Computed values

Q: What does r2SCAN+rVV10 give for HgB2S4 [P-1]?
A: The static permittivity is 6.2.

Task: estimate the DFT-r2SCAN result for CaLu2Pd3 [P4/mmm].
Answer: share of sunlight that a flat surface absorbs 33 %, plasmonic quality −ε1/ε2 at 633 nm 1.54, reflectance at 633 nm 73 %, transmittance of daylight through a film 10 nm thick 54 %, contrast of the reflectance between polarisations at 633 nm 4 points and mean ε2 of the transitions between bands from 800 to 2500 nm 21.5

Q: What does PBEsol with the coupling to phonons give for Nb3ReOs2 [P-3m1]?
A: The Sommerfeld coefficient γ is 32.65 mJ/(mol K²).

Task: estimate the r2SCAN+rVV10 result for Sr2Ag2Te [R-3m].
Answer: highest plasma frequency of any direction 3.72 eV and difference between the highest and the lowest plasma frequency 1.32 eV

Task: estimate the rev-vdW-DF2 result for RbOH·H2O [Cmc21].
Answer: volume 11.6 Å³ per atom

Q: What does DFT-r2SCAN give for YIn2 [Cmmm]?
A: The phonon-limited resistivity at 300 K along the best direction in r2SCAN is 18.69 μΩ cm, the ratio of the highest to the lowest resistivity by direction in r2SCAN is 1.6, the phonon-limited resistivity at 77 K by Ziman's formula in r2SCAN is 4.92 μΩ cm, the rise of the phonon-limited resistivity with temperature at 300 K in r2SCAN is 0.35 % per K, the Drude lifetime of the electrons at 300 K is 10.2 fs and the plasma energy in r2SCAN is 4.43 eV.

Q: What does r2SCAN, of the electrons alone, at long wavelengths give for LiGaCl4 [I-4]?
A: The birefringence is 0.017 and the refractive index is 1.623.

Task: estimate the time-dependent LDA result for URh2B2C [I4/mmm].
Answer: main peak of electron energy loss by TDDFT 31.4 eV